{"compound": "Sn3Si4Ge7", "space_group": "R3, no. 146", "system": "neutral germanium monovacancy (site 2 of 3), 28-atom cell", "method": "DFT (PBEsol)", "remark": "doubtful: a label or description may not fit the structure that was computed", "net spin magnetisation per cell [μB]": 0.239, "highest spin magnetic moment among all atomic sites [μB]": 0.034}
{"compound": "HgAg2SiS4", "space_group": "I-42m, no. 121", "system": "substitutional antimony on the mercury site, 1 in 4", "method": "HSE06 hybrid DFT", "remark": "doubtful", "net spin magnetisation per cell [μB]": 0.249, "highest spin magnetic moment among all atomic sites [μB]": 0.113}
{"compound": "stannite ZnCu2GeSe4", "space_group": "I-42m, no. 121", "system": "substitutional titanium on the copper site, 1 in 8", "method": "r2SCAN meta-GGA", "remark": "doubtful: the moment doesn't fit the electron count, so bands are partly filled on this k-mesh", "net spin magnetisation per cell [μB]": 1.524, "highest spin magnetic moment among all atomic sites [μB]": 1.280}
{"compound": "CuC2N3", "space_group": "Cmcm, no. 63", "system": "substitutional iridium on the copper site, 1 in 6", "method": "r2SCAN+D3(BJ)-ATM", "net spin magnetisation per cell [μB]": 2, "highest spin magnetic moment among all atomic sites [μB]": 0.917}
{"compound": "ordered Sr0.2Ca0.8S", "space_group": "C2/m, no. 12", "system": "neutral calcium monovacancy (site 2 of 2), 30-atom cell", "method": "HSE12", "remark": "doubtful", "net spin magnetisation per cell [μB]": 2}
{"compound": "Ga3P2As", "space_group": "C2/m, no. 12", "system": "neutral gallium monovacancy (next to 1 Ga and 3 P), 36-atom cell", "method": "DFT (PBEsol)", "remark": "doubtful", "net spin magnetisation per cell [μB]": 0.317, "highest spin magnetic moment among all atomic sites [μB]": 0.043}
{"compound": "α-cristobalite SiO2", "space_group": "P41212", "system": "Pd substituting for Si, 1 in 8", "method": "TASK", "net spin magnetisation per cell [μB]": 2, "highest spin magnetic moment among all atomic sites [μB]": 0.796}
{"compound": "Nb2ZrMgO8", "space_group": "C2, no. 5", "system": "neutral magnesium on the niobium site (site 1 of 2), 24-atom cell", "method": "DFT (PBEsol)", "net spin magnetisation per cell [μB]": 2.926, "highest spin magnetic moment among all atomic sites [μB]": 0.607}
{"compound": "ordered Cd0.5Zn0.5S0.25Se0.75", "space_group": "Amm2, no. 38", "system": "neutral zinc monovacancy (next to 4 Se), 32-atom cell", "method": "DFT (PBEsol)", "remark": "doubtful: the moment doesn't fit the electron count, so bands are partly filled on this k-mesh", "net spin magnetisation per cell [μB]": 0.590, "highest spin magnetic moment among all atomic sites [μB]": 0.077}
{"compound": "ordered Mg0.25Cd0.25Zn0.5O", "space_group": "Pmm2, no. 25", "system": "neutral zinc monovacancy, 32-atom cell", "method": "r2SCAN meta-GGA", "net spin magnetisation per cell [μB]": 2, "highest spin magnetic moment among all atomic sites [μB]": 0.285}
{"compound": "2H-WSe2", "space_group": "P63/mmc, no. 194", "system": "substitutional nickel on the tungsten site, 1 in 18", "method": "r2SCAN+D3(BJ)", "net spin magnetisation per cell [μB]": 4, "highest spin magnetic moment among all atomic sites [μB]": 1.274}
{"compound": "Zn5Hg2S6Te", "space_group": "R3m, no. 160", "system": "substitutional bromine on the sulfur site (site 2 of 6), 1 in 18", "method": "HSE06 hybrid DFT", "remark": "doubtful", "net spin magnetisation per cell [μB]": 0.500, "highest spin magnetic moment among all atomic sites [μB]": 0.038}
{"compound": "orthorhombic LaGaO3", "space_group": "Pnma", "system": "Ti substituting for La, 1 in 8", "method": "r2SCAN+D3(BJ)-ATM", "net spin magnetisation per cell [μB]": 1, "highest spin magnetic moment among all atomic sites [μB]": 0.768}
{"compound": "ordered V2Hf0.5Ti0.5O5", "space_group": "Amm2, no. 38", "system": "substitutional nitrogen on the oxygen site (next to 1 Hf and 2 V), 1 in 30", "method": "AK13", "net spin magnetisation per cell [μB]": 23, "highest spin magnetic moment among all atomic sites [μB]": 1.933}
{"compound": "Al4GaScN6", "space_group": "P3m1, no. 156", "system": "neutral aluminum monovacancy (site 4 of 4), 36-atom cell", "method": "DFT (PBEsol)", "net spin magnetisation per cell [μB]": 3, "highest spin magnetic moment among all atomic sites [μB]": 0.473}
{"compound": "B4 MgSe", "system": "substitutional antimony on the magnesium site, 1 in 24", "method": "TASK", "net spin magnetisation per cell [μB]": 0.984, "highest spin magnetic moment among all atomic sites [μB]": 0.366}